First-principles data

| Crystal | Space group | Case | Method | Remark | Result |
|---|---|---|---|---|---|
| 4H-SiC | P63mc | vanadium (V, which isn't a vacancy) on Si's site next to interstitial H, in its lowest form at each charge | DD-r²SCAN | not checked against measurements | relaxation volume (charge 0) 8.1 Å³; slope of the formation energy with tensile biaxial strain in the (001) plane (charge 0) -264 meV/%; slope of the formation energy with tensile strain under uniaxial stress along [100] (charge 0, minimum over orientations) -111 meV/%; slope of the formation energy with tensile strain under uniaxial stress along [100] (charge 0, maximum over orientations) -102 meV/% |
| ZrHfO4 | Pc | N-on-O substitution next to a La-on-Zr substitution, chemically ordered alloy, most stable configuration at every charge state | DD-r²SCAN | not checked against measurements | relaxation volume (charge +2, Fermi level at the valence band top) 17.7 Å³; relaxation volume (charge +2, Fermi level at the conduction band bottom) 22.0 Å³; slope of the formation energy with tensile biaxial strain in the (001) plane (charge +2, Fermi level at the valence band top) -396 meV/%; slope of the formation energy with tensile strain under uniaxial stress along [100] (charge +2, Fermi level at the valence band top) -78 meV/% |
| zinc-blende AlAs | F-43m | Te on As's site next to a vacancy of Al, in its lowest form at each charge | r²SCAN | not checked against measurements | relaxation volume (charge -1, Fermi level at the valence band top) -0.3 Å³; relaxation volume (charge -1, Fermi level at the conduction band bottom) 2.9 Å³; slope of the formation energy with tensile biaxial strain in the (001) plane (charge -1, Fermi level at the valence band top, minimum over orientations) -12 meV/%; slope of the formation energy with tensile biaxial strain in the (001) plane (charge -1, Fermi level at the valence band top, maximum over orientations) 8 meV/%; slope of the formation energy with tensile strain under uniaxial stress along [110] (charge -1, Fermi level at the valence band top, minimum over orientations) -27 meV/%; slope of the formation energy with tensile strain under uniaxial stress along [110] (charge -1, Fermi level at the valence band top, maximum over orientations) 18 meV/% |
| bixbyite In2O3 | Ia-3 | Ti on In's site next to Zn on In's site, in its lowest form at each charge | HSE06 | not checked against measurements | relaxation volume (charge 0) -10.0 Å³; slope of the formation energy with tensile biaxial strain in the (001) plane (charge 0, minimum over orientations) 94 meV/%; slope of the formation energy with tensile biaxial strain in the (001) plane (charge 0, maximum over orientations) 119 meV/%; slope of the formation energy with tensile strain under uniaxial stress along [110] (charge 0, minimum over orientations) 14 meV/%; slope of the formation energy with tensile strain under uniaxial stress along [110] (charge 0, maximum over orientations) 66 meV/% |
| argutite (GeO2) | - | Os-on-Ge substitution, lowest formation energy configuration for each q | DD-r²SCAN | not checked against measurements | relaxation volume (charge +2, Fermi level at the valence band top) 4.8 Å³; relaxation volume (charge +2, Fermi level at the conduction band bottom) 21.5 Å³; slope of the formation energy with tensile biaxial strain in the (001) plane (charge +2, Fermi level at the valence band top) -22 meV/%; slope of the formation energy with tensile strain under uniaxial stress along [100] (charge +2, Fermi level at the valence band top) -6 meV/% |
| GaAs | - | Zn-on-Ga substitution next to a Sn-on-Ga substitution, lowest formation energy configuration for each q | HSE06 | - | relaxation volume (charge 0) 10.3 Å³; slope of the formation energy with tensile biaxial strain in the (001) plane (charge 0, minimum over orientations) -54 meV/%; slope of the formation energy with tensile biaxial strain in the (001) plane (charge 0, maximum over orientations) -52 meV/%; slope of the formation energy with tensile strain under uniaxial stress along [110] (charge 0, minimum over orientations) -27 meV/%; slope of the formation energy with tensile strain under uniaxial stress along [110] (charge 0, maximum over orientations) -26 meV/% |
| monoclinic HfO2 | - | Ti-on-Hf substitution next to a Mg-on-Hf substitution, lowest formation energy configuration for each q | r²SCAN | not checked against measurements | relaxation volume (charge 0) -5.0 Å³; slope of the formation energy with tensile biaxial strain in the (001) plane (charge 0) 131 meV/%; slope of the formation energy with tensile strain under uniaxial stress along [100] (charge 0) 21 meV/% |
| Ge | - | monovacancy next to substitutional Sb, lowest formation energy configuration for each q | HSE06 | the spin is unsure | relaxation volume (charge -1, Fermi level at the valence band top) -8.9 Å³; relaxation volume (charge -1, Fermi level at the conduction band bottom) -17.0 Å³; slope of the formation energy with tensile biaxial strain in the (001) plane (charge -1, Fermi level at the valence band top) 53 meV/%; slope of the formation energy with tensile strain under uniaxial stress along [110] (charge -1, Fermi level at the valence band top, minimum over orientations) 2 meV/%; slope of the formation energy with tensile strain under uniaxial stress along [110] (charge -1, Fermi level at the valence band top, maximum over orientations) 50 meV/% |